Compound  Space group  System  Method  Remark  Result
Al(CH3)3 adsorbed on Al/Ni-terminated NiAl(110)  -  -  rev-vdW-DF2  this method missed its lab check on binding energies  harmonic free energy of adsorption at 10 Pa and 200 °C 0.44 eV; harmonic free energy of adsorption at 10 Pa and 300 °C 0.71 eV; harmonic free energy of adsorption at 10 Pa and 400 °C 0.98 eV
isolated neutral Pt–Au diatomic system  -  lowest state found, referenced to the free atoms  scalar-relativistic LDA  not checked against measurements; lacks spin-orbit coupling, which matters here  interaction potential at an internuclear distance of 2 Å -0.888 eV; interaction potential at an internuclear distance of 2.2 Å -2.951 eV; interaction potential at an internuclear distance of 2.4 Å -3.367 eV
amorphous In-Ga-Zn-O (In:Ga:Zn = 5:1:6)  -  O atom (bonded to 2 In and 2 Zn; 3.47 Å from the defect) at interstitial H (charge -1; as a hydroxyl; nearest metals Zn at 2.3 Å, In at 2.6 Å, In at 2.8 Å, Zn at 2.9 Å and In at 2.9 Å)  DFT (r2SCAN)  not checked against measurements; a learned potential made the glass; it may ionize in a larger cell; metals trap two of the electrons, and in HSE06 such forms are almost never as stable as charge +1; without the cell's charged background, about 0.2 eV higher per unit of positive charge; with the core hole its sign may differ  initial-state oxygen 1s core-electron binding energy minus its mean value in the film without defects 0.34 eV; initial-state oxygen 1s core-electron binding energy minus that of the same atom without the defect 0.14 eV
C₂O₄²⁻ coordination to aqueous [Al(C₂O₄)(H₂O)₄]⁺ forming [Al(C₂O₄)₂(H₂O)₂]⁻ with loss of 2 H₂O  -  ligand, in any protonation state: oxalate  r²SCAN-D4/SMD//B3LYP-D4 with no outer waters  the same calculation in ωB97M-V/SMD missed its lab check; the method's mean absolute error on like measurements is 8.8 log units  log stability constant (log₁₀ K) at 25 °C 19.9
α-quartz SiO2  P3221  As on Si's site next to interstitial O, charge 0, spin 1/2, about C1 symmetry, nucleus: O with 1 Si at 1.62 Å and 1 As at 1.78 Å, 2.2 Å from the atom with the most spin  hybrid DFT (HSE06)  -  ¹⁷O HFC principal value Aii (lowest in magnitude) 12.8 MHz; principal component of A(¹⁷O) with the second-largest magnitude 13.7 MHz; oxygen-17 hyperfine interaction tensor eigenvalue farthest from zero -78.1 MHz; core contribution to the ¹⁷O Fermi contact term 24.9 MHz
monoclinic (P21/c) Hf₀.₅Zr₀.₅O₂ with La on 3.12% of cation sites and F on 1.56% of anion sites  -  zero pressure, one Zr₁₆Hf₁₅LaO₆₃F SQS  r²SCAN+rVV10  -  average transverse effective charge Z*T of La 4.31 e; average transverse effective charge Z*T of Hf 5.18 e; average transverse effective charge Z*T of Zr 5.25 e; average transverse effective charge Z*T of O -2.61 e; average transverse effective charge Z*T of F -1.55 e
the reaction cyclo[C(CHC)CHCHCHCH]* → CHCHCHC(CH)CHC* on Ru(0001) precovered with 3.9 O per nm²  -  1.02 nm² cell  harmonic transition-state theory on optB88-vdW//rev-vdW-DF2  the same calculation in rev-vdW-DF2 missed its lab check on clean surfaces' barriers; the layer rearranges into a higher form than its reference, and a lower one may exist  lg(k_fwd/s⁻¹) at 200 °C 0.6; lg(k_fwd/s⁻¹) at 300 °C 2.7; lg(k_fwd/s⁻¹) at 400 °C 4.2; base-10 logarithm of the reverse reaction rate constant in s⁻¹ at 300 °C 8.6
single Ta atom on free-standing monolayer 1H-WS₂ with a V_WS6 vacancy complex (one W and its six S neighbours missing)  -  -  r²SCAN+rVV10  not checked against measurements; the empty opening is metastable; leaving the opening costs more  out-of-plane migration barrier through the layer from the landing site 0.44 eV
the reaction CH3CH2C* → CH3CHC* + H* on Rh(111)  -  -  optB88-vdW//rev-vdW-DF2  the same calculation in rev-vdW-DF2 missed its lab check  forward activation barrier from the adsorbed reactant 0.85 eV
gaseous Rh(acnac)3  -  acnac: 4-methylamino-3-penten-2-onato  PBE0-D3(BJ)  -  shortest Rh–N bond distance between the central atom and a ligand 2.023 Å; longest Rh-N bond length, centre to ligand 2.041 Å; shortest Rh–O bond distance between the central atom and a ligand 1.998 Å; longest Rh-O bond length, centre to ligand 2.011 Å; IAO partial charge of the central Rh atom 1.11 e; Bader partial charge on the Rh centre 1.38 e
AlCu  #12  (001) surface, outer planes as cut: AlCu/Al/Cu/Cu at depths of 0.0/0.1/1.3/1.4 Å, axes: 12.1 × 4.1 × 6.9 Å  RPBE//rev-vdW-DF2  not checked against measurements  vacuum work function 3.80 eV
gaseous LaCl3  -  name: lanthanum trichloride  CCSD(T)//ωB97X-D3(BJ)  -  IE_v 11.32 eV
the gas-phase reaction Si(NEtMe)4 → SiH(NEtMe)3 + MeN=CHMe  -  -  PBE0-D3(BJ)  -  modulus of the imaginary harmonic frequency of the transition structure 570 cm^-1; r‡(C···H), breaking 1.917 Å; r‡(Si···N), breaking 1.919 Å; interatomic distance between silicon and hydrogen in the transition state, for the bond that forms 1.681 Å
gaseous SiMe2Cl2  -  -  PBE0-D3(BJ)  -  dipole moment μ 2.41 D; HOMO level -8.64 eV; computed energy difference between the LUMO and the HOMO 8.30 eV; zero point energy 203.6 kJ/mol; standard entropy S° at 298 K 359 J/(mol K); harmonic ν̃ of the most intense IR band 836 cm^-1
Langmuir–Hinshelwood step MoOF₄* + Si(CH₃)₃* → MoOF₃* + SiF(CH₃)₃* on Mo(110)  -  -  optB88-vdW//rev-vdW-DF2  the same calculation in rev-vdW-DF2 missed its lab check; only an estimate, as no saddle converged  transition-state energy relative to the separately adsorbed reactants 0.53 eV
beta-ZrSi  Cmcm  r2SCAN structure, axes c < a < b  LAK + Boltzmann transport with a constant mean free path  the same calculation in r2SCAN missed its lab check; a component's sign depends on the scattering that is assumed  ordinary Hall effect (OHE) coefficient in a weak a-axis magnetic field at 295 K (negative for electrons) -12.2 ×10⁻¹⁰ m³/C; ordinary Hall effect (OHE) coefficient in a weak b-axis magnetic field at 295 K (negative for electrons) -0.029 ×10⁻¹⁰ m³/C; low-field ordinary RH (295 K, H ∥ c) -18.3 ×10⁻¹⁰ m³/C; ordinary Hall coefficient R0 in the weak-field limit at 295 K, averaged over directions (negative for electron-like carriers) -10.2 ×10⁻¹⁰ m³/C
bcc Mo(110) / Y-terminated C15 Al2Y(111) junction  -  listed bottom to top, common cell with 23:6 surface unit cells, peak strain 1.5%, successive crystals' close-packed directions rotated 9°  DFT (PBEsol)  the same calculation in r2SCAN missed its lab check; an idealized interface  work of adhesion between the lower Mo and the upper Al₂Y 2.99 J/m²
amorphous In-Ga-Zn-O (In:Ga:Zn = 4:2:3)  -  In atom (neighbours O at 2.05, 2.13, 2.14 and 2.34 Å; H at 1.77 Å; nearest metal Ga at 3.16 Å; 1.77 Å from the defect) at an O vacancy holding two H (charge 0; as two H on metals; the missing O was bonded to 3 In; nearest metals In at 2.0 Å, In at 2.2 Å, In at 2.3 Å, Ga at 3.0 Å and Zn at 3.1 Å)  DFT (r2SCAN)  not checked against measurements; a learned potential made the glass; with the core hole its sign may differ  initial-state indium 1s core-electron binding energy minus its mean value in the film without defects 0.23 eV; initial-state indium 1s core-electron binding energy minus that of the same atom without the defect 0.23 eV
amorphous Si₃N₄ surface with 4.3 NH₂ nm⁻² and 4.3 NH nm⁻²  -  dicarbonyl(methylcyclopentadienyl)(nitrosyl)molybdenum adsorbed, supercell area of 1.16 nm²  transition-state theory on HSE06-D3(BJ)//r²SCAN+rVV10  not checked against measurements; one patch of a glass that a learned potential made; the slab has a lower form  Arrhenius activation energy of molecular desorption at 250 °C 0.90 eV; base-10 logarithm of the rate constant for desorption of the intact molecule in s⁻¹ at 150 °C 7.4; base-10 logarithm of the rate constant for desorption of the intact molecule in s⁻¹ at 250 °C 9.4; base-10 logarithm of the rate constant for desorption of the intact molecule in s⁻¹ at 350 °C 10.8; base-10 logarithm of the rate constant for desorption of the intact molecule in s⁻¹ at 450 °C 11.8
Au segregant at the N-terminated Cu(111)/TiN(111) coincidence interface  -  substitutional solute on the Cu sublattice at 0.8 Å from the interfacial plane, 0.66 nm² per solute, 4:3 supercell matching, rotation 30°, in-plane strain in TiN of -2.4% and -2.4%  DFT (r2SCAN)  not checked against measurements; an idealized interface, with no sites tried inside the TiN  segregation energy ΔE_seg from a bulk Cu substitutional site (negative if bound) 0.78 eV
a-InGaZnO₄ (cooling rate 270 K/ps)  -  O atom (bonded to 1 In and 3 Zn; 3.65 Å from the defect) at an O vacancy holding one H (charge +1; as H on metal; the missing O was bonded to 2 In and 2 Zn; nearest metals Zn at 1.7 Å, Zn at 2.0 Å, In at 2.1 Å, In at 3.0 Å and In at 3.5 Å)  LAK on r²SCAN geometries  such values missed their lab check; a learned potential made the glass  ¹⁷O quadrupole coupling C_Q (eQV_zz/h) 2.70 MHz
aqueous-phase ligand substitution step [Hg(H₂O)₆]²⁺ + NH₂OH ⇄ [Hg(NH₂OH)(H₂O)₅]²⁺ + H₂O  -  ligand, in any protonation state: hydroxylamine  PBE0-D3(BJ)/SMD//B3LYP-D4 with no outer waters  the same calculation in ωB97M-V/SMD missed its lab check; the method's mean absolute error on like measurements is 8.8 log units  log stability constant (log₁₀ K) at 25 °C 7.2
Cl substituting for Co at the coincidence interface of Si-terminated CoSi2(111) with N-terminated WC-type TaN(0001)  -  one solute atom per 0.86 nm², matched at 7:12 surface cells, rotated by 10.9°, TaN strained by -2.2% and -2.2%  RPBE  the same calculation in r2SCAN missed its lab check; an idealized interface, with no sites tried inside the TaN; a lower structure may exist; the clean interface may be only metastable; the conductor would break within itself first; the fracture surfaces are metastable  Δ(2γ_int) per solute atom in the Rice-Wang model, solute on the CoSi₂ fracture surface (negative = embrittling) -2.34 eV
bixbyite In₂O₃  #206  sodium replacing indium (Na_{In}), lowest-energy configuration for each charge state  DD-r²SCAN  its two charges lie on unlike sites or axes; not checked against measurements  (0/-2) charge transition level above the VBM 1.92 eV; pressure coefficient of the energy separation from the VBM up to the (0/-2) level 10 meV/GPa; pressure coefficient of EC − ε(0/-2) 26 meV/GPa
isolated neutral Ar–Os diatomic system  -  lowest electronic state found, head-on collision, vs. center-of-mass energy  scalar-relativistic CCSD(T)  not checked against measurements  minimum approach distance at an energy of 300 eV 0.840 Å; minimum approach distance at an energy of 1000 eV 0.605 Å
C_i at the fcc Cu asymmetric Σ75 (3 4̄ 0)/(2 1̄1 10) GB (52.2° misorientation)  -  position 10 in the MLIP stability order of 70 sites (most stable = 1), coverage of 1.04 solute atoms per nm²  RPBE  not checked against measurements  solute segregation energy with respect to the most stable solute site in bulk Cu (negative for attraction) -0.41 eV
amorphous In-Ga-Zn oxide (In:Ga:Zn = 5:1:3)  -  O atom (bonded to 3 In and 1 Zn; 2.75 Å from the defect) (the lower in shift of 2 such) at an O vacancy holding one H (charge -1; as H on metal; the missing O was bonded to 2 In, 1 Ga and 1 Zn; nearest metals In at 1.8 Å, In at 1.9 Å, In at 2.7 Å, In at 3.3 Å and Ga at 3.6 Å)  DFT (r2SCAN)  not checked against measurements; a learned potential made the glass; it may ionize in a larger cell; metals trap two of the electrons, and in HSE06 such forms are almost never as stable as charge +1; without the cell's charged background, about 0.2 eV higher per unit of positive charge; with the core hole its sign may differ  initial-state oxygen 1s core-electron binding energy minus its mean value in the film without defects 0.18 eV; initial-state oxygen 1s core-electron binding energy minus that of the same atom without the defect 0.19 eV
amorphous Al2O3 on bixbyite In2O3(001)  -  Al atom (bonded to 6 O at 1.78 to 2.26 Å; 5.7 Å into the amorphous Al2O3 from the interface) in a stack  HSE06 ΔSCF  atoms' shifts narrowly missed their lab check; one small model of the interface; the frozen core made Al's shifts 12% off in test molecules  Al 2p chemical shift from the average binding energy in the bulk-like region of the amorphous Al₂O₃ -0.55 eV
alpha-Al₂O₃  #167  iridium replacing aluminum (Ir_{Al}), spin state with total moment 3 μB for defect charge +3 and 2 μB for defect charge +2  DFT (r2SCAN)  one charge would lose its carrier to a band; from an extrapolated curve; such barriers missed their lab check, and real ones can be far lower  Marcus barrier height for hole trapping at the defect with charge +2 0.30 eV
BH₃ adsorbed on H-terminated Si(100)-(2×1) with one H per dimer atom  -  intact molecule, surface coverage 0.85 nm^-2  r²SCAN+rVV10  -  total Bader charge summed over the adsorbate atoms, net of nuclear charge -0.03 e; E_vac(after adsorption) − E_vac(before adsorption) 0.26 eV
reaction HfCl(NH₃)(g) + e⁻ → HfCl⁻(g) + NH₃(g)  -  -  CCSD(T)//ωB97X-D3(BJ)  not checked against measurements  thermodynamic energy threshold E_thr at 0 K 0.67 eV
hydroxylated monoclinic ZrO2(-111), with 4.5 bridging OH per nm², after replacing 3.0 OH per nm² by Cl  -  1.33 nm² cell  r²SCAN+rVV10  -  VBM of the upper half of the slab vs. vacuum -7.19 eV; LUMO level of the upper half of the slab relative to vacuum -3.20 eV